SiO$_{2}$ (amorphous, Si-CH$_{3}$ coverage 4.1 nm⁻²), surface Si atom (bonded to 2 O and C, and to O of the adsorbate; 1.8 Å below the adsorbate-free surface's top heavy atom) beside reacted benzaldehyde (turned into C8H9O (with CH3 from the slab, on Si)), surface coverage 0.69 nm⁻² by r2SCAN+rVV10 (remark: one small patch, and a learned potential made the glass; other products may be lower) => min. Si-O bond distance 1.63 Å, max. Si-O bond distance 1.64 Å, Si-C bond distance 1.84 Å, Si–O bond length to the adsorbate 1.62 Å